BaNiGa6 [P4/mmm, tetragonal] by DFT-r2SCAN -> field gradient Vzz (Ba) 2.84 ×10²¹ V/m², field gradient's asymmetry (Ba) 0.00, quadrupole coupling size (Ba) 16.2 MHz, highest NQR line (Ba) 8.10 MHz, field gradient Vzz (Ni) -2.24 ×10²¹ V/m², field gradient's asymmetry (Ni) 0.00
K3NaTh2O6 [C2/c, monoclinic] by DFT-r2SCAN -> field gradient Vzz (Na) 0.77 ×10²¹ V/m², field gradient's asymmetry (Na) 0.10, quadrupole coupling size (Na) 1.92 MHz, highest NQR line (Na) 0.964 MHz
silver copper sulfide [Cmcm, orthorhombic] by DFT-r2SCAN -> field gradient Vzz (S) -4.28 ×10²¹ V/m², field gradient's asymmetry (S) 0.75, quadrupole coupling size (S) 7.18 MHz, highest NQR line (S) 3.91 MHz
CsZnMoF6 [Imma] by r2SCAN+U -> field gradient Vzz (Cs) 0.118 ×10²¹ V/m², field gradient's asymmetry (Cs) 0.86, quadrupole coupling size (Cs) 0.0098 MHz, highest NQR line (Cs) 0.0019 MHz, field gradient Vzz (Zn) -4.01 ×10²¹ V/m², field gradient's asymmetry (Zn) 0.10
HoTeI [Pmmn, orthorhombic] by r2SCAN+rVV10 -> field gradient Vzz (Te) 4.25 ×10²¹ V/m², field gradient's asymmetry (Te) 0.03, field gradient Vzz (I) -15.3 ×10²¹ V/m², field gradient's asymmetry (I) 0.22, quadrupole coupling size (I) 255 MHz, highest NQR line (I) 75.7 MHz
Ba4IrI2Br [P2/m, monoclinic] by r2SCAN+rVV10 -> field gradient Vzz (Br) -4.06 ×10²¹ V/m², field gradient's asymmetry (Br) 0.07, quadrupole coupling size (Br) 30.3 MHz, highest NQR line (Br) 15.2 MHz
MgCuAl4 [Cmcm, orthorhombic] by DFT-r2SCAN -> field gradient Vzz (Mg) 1.30 ×10²¹ V/m², field gradient's asymmetry (Mg) 0.72, quadrupole coupling size (Mg) 6.27 MHz, highest NQR line (Mg) 1.74 MHz, field gradient Vzz (Cu) 0.94 ×10²¹ V/m², field gradient's asymmetry (Cu) 0.00
CaFeCoGe2 [I-4m2, tetragonal] by DFT-r2SCAN -> field gradient Vzz (Co) -2.30 ×10²¹ V/m², field gradient's asymmetry (Co) 0.00, quadrupole coupling size (Co) 23.3 MHz, highest NQR line (Co) 5.00 MHz, field gradient Vzz (Ge) 7.35 ×10²¹ V/m², field gradient's asymmetry (Ge) 0.53